Computed values

Formula & Symmetry & Theory & Result \\
\hline
Sr2CrCl6 & P21/c & r2SCAN+U+rVV10 & nearest neighbours (Cr–Cl) 2.38 Å; nearest neighbours (Sr–Cl) 2.94 Å \\
Zr2Pt9Bi & P4/mmm, no. 123 & DFT-r2SCAN & nearest neighbours (Zr–Pt) 2.80 Å; nearest neighbours (Pt–Pt) 2.81 Å; nearest neighbours (Pt–Bi) 2.87 Å \\
BaRh5Sb3 & Cmcm, no. 63 & DFT-r2SCAN & nearest neighbours (Rh–Sb) 2.53 Å; nearest neighbours (Ba–Sb) 3.53 Å \\
LaPoCl & P4/nmm, no. 129 & r2SCAN+rVV10 & nearest neighbours (La–Cl) 3.03 Å; nearest neighbours (La–Po) 3.40 Å \\